DFT results

RPBE on rescaled r²SCAN geometries predicts that vacancy-trapped chlorine in W in Pm-3n, no. 223 (lowest-energy W site, Cl with 8 W neighbours, energy includes creating the vacancy, Cl sourced from HCl with H2 released) (remark: not checked against measurements) has a dissolution energy neglecting zero-point vibrations of 5.62 eV and a heat of solution with the ZPE correction calculated in r2SCAN of 5.61 eV.
r2SCAN predicts that an interstitial nitrogen atom (N_i) in NiSi2 in Fm-3m, no. 225 (lowest-energy site, N coordinated by 2 Si and 1 Ni, N from NH3 with H2 as by-product) (remark: not checked against measurements) has a dissolution energy neglecting zero-point vibrations of 2.53 eV and a ZPE-corrected solution energy of 2.12 eV.
PBEsol on r²SCAN geometries predicts that interstitial Mg in amorphous Ta39Al14N47 (relaxed from the largest voids, site-averaged) (remark: not checked against measurements; a learned potential made the glass) has an insertion energy relative to bulk Mg of 0.57 eV.
PBEsol on r²SCAN geometries gives an extra Sn atom in amorphous LaAlO3 (charge +4, Fermi level at mid-gap, mean over cells' lowest sites) (remark: not checked against measurements; a learned potential made the glass) an insertion energy relative to bulk Sn of 1.65 eV and a solution energy (atomic Sn reference) of -1.92 eV.
r2SCAN gives He bound to the C vacancy in Ti2AlC in P63/mmc, no. 194 (He coordination: 3 Ti, includes vacancy creation, reference states: gaseous He, pure element for removed C) (remark: not checked against measurements) a dissolution energy neglecting zero-point vibrations of 5.67 eV and a ZPE-corrected solution energy of 5.76 eV.
PBEsol on r²SCAN geometries gives silver interstitial in amorphous SiOCN with 11% hydrogen (charge state q = 0, lowest-energy site per supercell, averaged over supercells) (remark: not checked against measurements; the glass is a bond-switching model) an insertion energy relative to bulk Ag of 2.44 eV and a solution energy (atomic Ag reference) of -0.65 eV.
r²SCAN+rVV10 on r²SCAN geometries predicts that an extra strontium atom in amorphous hydrogenated silicon carbide (a-SiC:H) with H content of 42% (+2 charge state, Fermi level at the middle of the gap, averaged over supercells using the most stable site in each) (remark: not checked against measurements; the glass is a bond-switching model) has an insertion energy relative to bulk Sr of 0.54 eV and a solution energy (atomic Sr reference) of -1.43 eV.
r²SCAN+rVV10 on rescaled r²SCAN geometries predicts that an interstitial bromine atom (Br_i) in TiAl3 in I4/mmm, no. 139 (kick-out geometry (lowest energy), Br in the Al site with the ejected Al nearby, neighbours of Br: 6 Al, 3 Ti, host Al moved off lattice positions, Br2(g) reference) (remark: not checked against measurements) has a dissolution energy neglecting zero-point vibrations of 4.50 eV and a heat of solution with the ZPE correction calculated in r2SCAN of 4.51 eV.
optB86b-vdW on r²SCAN geometries predicts that an iron-on-titanium substitution (Fe_Ti) in Ti5Si3 in P63/mcm, no. 193 (lowest-energy inequivalent site) (remark: not checked against measurements) has a heat of solution of iron (references: bulk Fe and bulk Ti) of 0.69 eV.
RPBE on r²SCAN geometries gives Be on C's site in TiC in Fm-3m (rich limits set by the pure elements or spontaneous vacancies, ignoring other compounds) (remark: not checked against measurements) a heat of solution of bulk beryllium at the Ti-rich limit of 2.12 eV and a heat of solution of bulk beryllium at the C-rich limit of 2.63 eV.
PBEsol on r²SCAN geometries gives a calcium-on-platinum substitution (Ca_Pt) in PtAl2 in Fm-3m, no. 225 (remark: not checked against measurements) a heat of solution of calcium (references: bulk Ca and bulk Pt) of 3.55 eV.
optB86b-vdW on r²SCAN geometries predicts that a zirconium-on-hafnium substitution (Zr_Hf) in HfB2 in P6/mmm, no. 191 (remark: not checked against measurements; may not be converged with the cell's size) has a heat of solution of zirconium (references: bulk Zr and bulk Hf) of -0.03 eV.
r²SCAN+rVV10 on rescaled r²SCAN geometries gives Cl trapped at a vacancy of N in WN in Pm-3m (Cl next to 4 W and 8 N, including the vacancy's formation, Cl taken from HCl with release of H2, removed N referred to the pure element) (remark: not checked against measurements) a dissolution energy neglecting zero-point vibrations of 3.92 eV and a heat of solution with the ZPE correction calculated in r2SCAN of 3.93 eV.
PBEsol on r²SCAN geometries predicts that a vanadium-on-osmium substitution in OsAl in Pm-3m, no. 221 (Δμi ≤ 0 and vacancy E_f ≥ 0 as the only bounds on the rich limits, no limits from other compounds) (remark: not checked against measurements) has a heat of solution of bulk vanadium at the Os-rich limit of 0.42 eV and a heat of solution of bulk vanadium at the Al-rich limit of -0.29 eV.
DD-PBE0 on r²SCAN geometries predicts that an extra Ru atom in amorphous TeO2 (charge 0, mean over cells' lowest sites) (remark: not checked against measurements; a learned potential made the glass) has a solution energy (atomic Ru reference) of -4.30 eV.
r2SCAN predicts that Zn on C's site in MoC in P-6m2 (rich limits set by the pure elements or spontaneous vacancies, ignoring other compounds) (remark: not checked against measurements) has a heat of solution of bulk zinc at the Mo-rich limit of 5.38 eV and a heat of solution of bulk zinc at the C-rich limit of 5.81 eV.